DFT results

GeSF$_{2}$ (#119) by r2SCAN+D4 => net magnetic moment μ 0.0 μB per atom
Na$_{7}$Cd (#225) by PBE => heat of formation 0.0 eV atom⁻¹
trigonal LiTl2IrCl6 (P-3m1, no. 164) by r2SCAN+rVV10 => theoretical electronic band gap 2.1 eV
TaBeB (#62) by r2SCAN => density ρ 10.98 g/cc, formation energy with respect to competing phases 178 meV per atom, cohesion energy 6.53 eV atom⁻¹, total density of states (TDOS) at E$_{F}$ 0.09 per eV per atom